First-principles data

Crystal, Case, Functional, Remark, Charge state stable throughout the band gap of Si0.75Ge0.25 [e]
an O vacancy near the interface of HfO2/SiO2 on Si0.75Ge0.25(001) strained to Si, "0.1 Å into the amorphous SiO2 from interface 1, the upper (001) face of Si0.75Ge0.25 against SiO2, at a site bonded to 2 Si", TASK, one site in one model; shallow levels aren't counted, 0.00